Calculated properties

## monoclinic FeNi$_{3}$B$_{4}$ in Pm, No. 6
GGA-PBEsol results
density of states within about 0.4 eV of the Fermi level: 0.445 states/eV per atom
energy of mixing from FeB and NiB in the Pnma structure: -26.47 meV/atom